DFT results

- alpha-cristobalite SiO2 (101) surface carrying 4.9 × 10¹⁴ single silanols/cm², band of the bend of OH bonded to Si (the highest in wavenumber of 3 such; 2 modes per cell) at the reacting site after the step Ge-O-H* + HfCl4 → Ge-O-HfCl3* + HCl (earlier: GeCl4 binds at O-H and loses Cl as HCl, then H2O replaces the grafted group's Cl with OH, releasing HCl (three times)), A_cell = 1.6 nm²: PBEsol (remark: such values missed their lab check in r2SCAN+rVV10; the product may have lower forms) ω_harm (intensity-weighted mean) 1056 cm-1